Computed values

a free-standing (110) film of 4 cation layers cut from rutile (P42/mnm) GeO2 (2×1 cell, with 1 × (O added as a peroxide) on each face per 36 Å² cell) was studied in r2SCAN+rVV10 (remark: not checked against measurements; the k-mesh can miss a band edge), where its electron affinity (from the bulk band edge, mean of both faces) equals 6.21 eV.

a slab model of the tetragonal Hf$_{0.5}$Zr$_{0.5}$O$_{2}$ (100) surface (P42/nmc, free-standing, 8 cation layers) (indexed on a 3.6 × 3.6 × 5.2 Å cell, Hf and Zr in alternate planes, with 1 × (O added as a peroxide) on each face per 37 Å² cell) was studied in r2SCAN+rVV10 (remark: not checked against measurements; it may have no barrier to the lower form; only metastable; the k-mesh can miss a band edge), where its electron affinity (from the bulk band edge, face with the higher vacuum level) equals 2.22 eV and its electron affinity (from the bulk band edge, face with the lower vacuum level) equals 2.19 eV.

Within r2SCAN+rVV10, a free-standing (-201) film of 4 cation layers cut from β (C2/m) Ga2O3 (indexed on a 12.2 × 3.0 × 5.8 Å cell, bare) (remark: not checked against measurements; the k-mesh can miss a band edge) is found to have an electron affinity (from the bulk band edge, mean of both faces) of 5.13 eV.